First-principles data

- tetragonal Ba1 Ge2 Mg2 (I4/mmm, tetragonal), dilute limit of Ta doping: r2SCAN (remark: it replaces Mg; with a chemical potential of -0.44 eV for the replaced atom) impurity solution energy relative to its pure element 0.62 eV
- cubic Lu1 Na1 O8 Pd6 (Pm3̄, cubic), dilute limit of Al doping: r2SCAN (remark: it replaces Pd; with a chemical potential of -0.17 eV for the replaced atom) impurity solution energy relative to its pure element -4.36 eV
- tetragonal Mo5Si3 (I4/mcm), dilute C solute on Si's site: r2SCAN (remark: with a chemical potential of -0.75 eV for the replaced atom) impurity solution energy relative to its pure element 2.33 eV
- SrMg4Sn2 (P42/mnm), dilute Ba solute: r2SCAN (remark: it replaces Sr; with a chemical potential of -1.22 eV for the replaced atom) impurity solution energy relative to its pure element -1.32 eV
- B2 NiAl, dilute limit of Ru doping: r2SCAN (remark: it replaces Ni; with a chemical potential of -0.83 eV for the replaced atom) impurity solution energy relative to its pure element -0.90 eV
- hexagonal Mo9 Se11 (P6₃/m, hexagonal), dilute limit of Mn doping: r2SCAN (remark: it replaces Mo; with a chemical potential of 0.0 eV for the replaced atom) impurity solution energy relative to its pure element -0.04 eV
- CuAu-type NiPt, dilute limit of S doping: r2SCAN (remark: it replaces Pt; with a chemical potential of -0.22 eV for the replaced atom) impurity solution energy relative to its pure element 1.08 eV
- cubic Ta1 W1 (Fd3̄m, cubic), dilute limit of Rh doping: r2SCAN (remark: it replaces W; with a chemical potential of -0.18 eV for the replaced atom) impurity solution energy relative to its pure element -0.70 eV